r2SCAN predicts that rhombohedral LaZnO (space group R$\bar{3}$m) has a shear modulus of 28 GPa and a Young's modulus of 74 GPa.

r2SCAN gives tetragonal Mg$_4$RhPt (space group I422) a density of 5.89 g/cm³, an energy above competing phases of 7 meV/atom, a cohesive energy of 3.57 eV/atom and a states at Fermi level of 0.29 per eV per atom.

HSE06 gives Li6C3Cl2 (space group Pbca) a calculated least direct gap of 3.19 eV, a density of 1.62 g/cm³ and an energy above competing phases of 51 meV/atom.

r2SCAN predicts that a triclinic K3Pb5ThF17(01-3) slab (space group P1) has a surface energy of 0.39 J/m².

r2SCAN+rVV10 predicts that cubic Pr$_4$InTe$_3$ (space group Pm$\bar{3}$m) has a volume of 32.6 Å³ per atom.

r2SCAN predicts that the (221) surface of Ag3Hg (space group Pm-3m) has a surface energy of 0.83 J/m².

r2SCAN gives tetragonal ScHfN$_2$ (space group I4$_1$/amd) a resistivity at 300 K of 11.2 μΩ cm.

r2SCAN gives tetragonal Zn$_2$SnSiP$_4$ (space group I$\bar{4}$) (temperature: 300) a lattice thermal conductivity along c at 300 K by the Boltzmann equation in r2SCAN of 25.14 W/(m K).

r2SCAN predicts that the (10-10) surface of LiGa7N7H (space group P3m1) (remark: may be polar) has a surface energy of 1.77 J/m².

r2SCAN gives tetragonal CsLaNi$_4$P$_4$ (space group P4/nmm) an energy of formation of -0.81 eV per atom.

r2SCAN+U gives monoclinic MnFe$_2$O$_5$ (space group C2/c) a volume of 10.1 Å³ per atom.

r2SCAN gives B2 ScRh a net moment of 0.00 μB per atom.